Calculations on hexagonal Ti3Co3GeSi2 (P-62m) with PBEsol yield a density of states within about 0.4 eV of the Fermi level of 0.722 states/eV per atom. Calculations on the (0001) surface of Ru3Ga (P63/mmc) (6.5 Å film) with LDA (remark: doubtful: it includes the strain energy of another functional's geometry) yield a surface energy of 2.08 J/m2.